First-principles data

At the r2SCAN-D4//ωB97X-D3(BJ) level, the gas-phase ion-pair formation e⁻ + CoOCl2 → CoCl2⁺ + O⁻ + e⁻ (remark: not checked against measurements) shows a thermochemical threshold E_th(0 K) of 11.35 eV.
According to HSE06 on r2SCAN geometries (VASP), Si-site Ga at the (111) ISF in silicon [Fd-3m] (charge -1, relative to its site in the bulk) (remark: not checked against measurements; may be wrong, to judge by measurements) has a relative energy of the site with local hexagonal stacking at a distance of 0.4 Å from the middle of the fault of -0.039 eV and a relative energy of the site with local hexagonal stacking at a distance of 2.8 Å from the middle of the fault of -0.035 eV.
According to DD-PBE0 on HSE06 geometries, interstitial Fe in 4H-SiC [P63mc] (4H polytype, charge -1, spin 1/2, about C1 symmetry, nucleus: C with 4 Si at 1.79 to 1.98 Å and 1 Fe at 2.00 Å, 2.0 Å from the atom with the most spin) has a ¹³C Fermi contact term a of -5.70 MHz, an anisotropic ¹³C HFC A_aniso (A∥ = A_iso + 2A_aniso) of 2.64 MHz and a Voronoi spin population of the atom of 0.023 electrons.
According to r2SCAN+rVV10, a slab model of the monoclinic HfO2 (-111) surface (P21/c, free-standing, 5 cation layers) (with 1 × (3 O replaced by 2 N) on each face per 44 Å² cell) (remark: not checked against measurements) has a surface relaxation of the metal-layer spacing d_1,2 compared with the bulk crystal (first layer outermost, mean of both surfaces) of -1.3 % and a surface relaxation of the metal-layer spacing d_2,3 compared with the bulk crystal (first layer outermost, mean of both surfaces) of 0.4 %.
According to PBE0-D3(BJ)/SMD//B3LYP-D4 with 12 explicit outer waters, NH3 binding to [Au(NH3)3(H2O)]³⁺ in water (giving [Au(NH3)4]³⁺ + H2O) (remark: the same calculation in ωB97M-V/SMD missed its lab check; the method's mean absolute error on like measurements is 2.2 log units) has a log10 of the association constant at 25 °C of 8.6.
According to scalar-relativistic r2SCAN, an isolated S⁰–Te⁰ atom pair (lowest electronic state found, spin-unrestricted) (remark: the basis may hold a barely bound electron too tightly) has a difference between the numbers of majority- and minority-spin electrons at 0.4 Å of 0.00.
According to one-shot HSE06 on r2SCAN+rVV10 orbitals and geometries, a polar o-phase (Pca21) Hf0.5Zr0.5O2 (011) film with 8 layers of metal ions and vacuum on both sides (polar axis c, Hf and Zr in alternate planes, with 1 HCl taken up on each face per 37 Å² cell) (remark: not checked against measurements; includes the effect of the field from its faces' net charge; it may have no barrier to the lower form; rough, as the bare film leaves this phase; only metastable) has an E_ads per HCl on the clean slab (negative if exothermic) of -1.130 eV.
At the r2SCAN+rVV10 level, S substituting for Sc at the coincidence interface of Al3Sc(111) with two sheets of graphene (most stable site, one solute atom per 0.87 nm², matched at 3:16 surface cells, rotated by 30°, graphene strained by 1.8% and 1.8%) (remark: an idealized interface, with no sites tried inside the graphene) shows a shortest S-Al distance from the solute of 2.33 Å, a shortest S-Sc distance from the solute of 2.95 Å, a shortest S-C distance from the solute of 3.18 Å, a Bader partial charge of the S impurity atom of -1.74 e and a S solute Voronoi volume of 19.4 Å3.